Calculated properties

With r2SCAN meta-GGA, we obtain for a free-standing 0.65 nm diameter [0001] nanowire of TaSi2 (space group P6222) (15 atoms per repeat, as Ta5Si10, 300 K, current along the wire, by projection on atomic spheres) (remark: partly reconstructed from the ideal cut) a share of the ballistic conductance (on the undercoordinated atoms) of 89.0 %.